First-principles data

ferrite (Fe), (001)-oriented surface, 9.9 Å film by MACE-MPA-0 (machine-learned potential) → γ_surf 2.5 J m⁻²; vs experimental value: Fe (bcc, Im-3m): mean surface energy = 2.1 J/m²